Calculated properties

* uncovered, distorted (100) face of TaN in its cubic phase, surface Ta atom (bonded to 5 N, and to F of the adsorbate; 0.5 Å below the adsorbate-free surface's top heavy atom; one of 2 alike) beside reacted NF3 (split into N (on Ta) and 3 × F (on Ta)), 0.65 nm⁻² coverage: r2SCAN on r2SCAN+rVV10 geometries (remark: the thin slab distorts; the surface is metastable, as it has a lower form; other products may be lower) Bader charge of Ta (ground state) 2.29 e, Bader charge of Ta (with the core hole, counting its charge) 1.79 e
* Ru (Fm-3m, #225), Ta on Ru's site at the coherent twin boundary on (111): r²SCAN Bader charge of Ta (on the site nearest the fault plane) 1.41 e, distance from Ta to its nearest atom (on the site nearest the fault plane) 2.696 Å, Bader charge of Ta (far from the fault) 1.39 e, distance from Ta to its nearest atom (far from the fault) 2.714 Å, relaxation volume (far from the fault) 4.3 Å³